First-principles data

Task: estimate the r²SCAN result for Bi₂GeO₅ (Cmc2₁) (remark: no self-trapped carrier was found).
Answer: self-trapping energy of the electron polaron 0.00 eV

Task: estimate the r²SCAN result for SrBi₂O₆ (P3̄1m) (remark: no self-trapped carrier was found).
Answer: self-trapping energy of the electron polaron 0.00 eV

Task: estimate the r²SCAN result for Sr₄Sn₃O₁₀ (I4/mmm) (remark: no self-trapped carrier was found).
Answer: self-trapping energy of the electron polaron 0.00 eV

Q: What does r2SCAN+rVV10 give for CaBi2Te4 (R-3m) (remark: no self-trapped carrier was found)?
A: The self-trapping energy of the electron polaron is 0.00 eV and the electron self-trapping energy at a metal or metalloid site is 0.00 eV.

Q: What does r²SCAN give for Ba₃In₂O₆ (I4/mmm) (remark: no self-trapped carrier was found)?
A: The self-trapping energy of the electron polaron is 0.00 eV and the electron self-trapping energy at a metal or metalloid site is 0.00 eV.

Q: What does r²SCAN give for LT-zirconium molybdate?
A: The self-trapping energy of the electron polaron is 0.44 eV and the self-trapped electron level depth is 1.57 eV.

Task: estimate the r²SCAN result for Cd₃O₂S (Cc) (remark: no self-trapped carrier was found).
Answer: self-trapping energy of the electron polaron 0.00 eV and electron self-trapping energy at a metal or metalloid site 0.00 eV

Q: What does r²SCAN give for BaZn₂O₃ (Cmc2₁) (remark: no self-trapped carrier was found)?
A: The self-trapping energy of the electron polaron is 0.00 eV.

Task: estimate the r²SCAN result for Ba₄Ta₂O₉ (P321).
Answer: self-trapping energy of the electron polaron 0.48 eV, self-trapped electron level depth 1.68 eV and Ta-centered electron polaron level depth 1.68 eV

Q: What does r²SCAN give for SrCaTi₂O₆ (Pmc2₁) (remark: no self-trapped carrier was found)?
A: The self-trapping energy of the electron polaron is 0.00 eV and the electron self-trapping energy at a metal or metalloid site is 0.00 eV.

Q: What does r²SCAN give for MgIn₂Te₄ (magnesium indium telluride) (I4̄) (remark: no self-trapped carrier was found)?
A: The self-trapping energy of the electron polaron is 0.00 eV and the electron self-trapping energy at a metal or metalloid site is 0.00 eV.

Task: estimate the r²SCAN result for Ruddlesden–Popper Sr₃Ti₂O₇ (I4/mmm) (remark: no self-trapped carrier was found).
Answer: self-trapping energy of the electron polaron 0.00 eV

Task: estimate the r²SCAN result for TaNbO4 (I41/a) (remark: no self-trapped carrier was found).
Answer: self-trapping energy of the electron polaron 0.00 eV

Q: What does r²SCAN give for corundum-type Mg4Ta2O9 (P-3c1)?
A: The self-trapping energy of the electron polaron is 0.65 eV and the self-trapped electron level depth is 1.89 eV.

Q: What does r²SCAN give for ilmenite-type CuVO3 (R-3) (remark: no self-trapped carrier was found)?
A: The self-trapping energy of the electron polaron is 0.00 eV.

Q: What does r²SCAN give for rutile titania?
A: The self-trapping energy of the electron polaron is 0.10 eV, the self-trapped electron level depth is 0.72 eV and the Ti-centered electron polaron level depth is 0.72 eV.

Q: What does r²SCAN give for Ruddlesden-Popper Ba2ZrO4 (I4/mmm) (remark: no self-trapped carrier was found)?
A: The self-trapping energy of the electron polaron is 0.00 eV.